| Compound | Symmetry | Functional | Mass per unit volume [g/cm3] | Cohesive energy per atom [eV/atom] | DOS at EF [per eV per atom] |
|---|---|---|---|---|---|
| GaMg2Ni4Sn | P4/mmm | r²SCAN | 7.30 | 3.77 | 0.52 |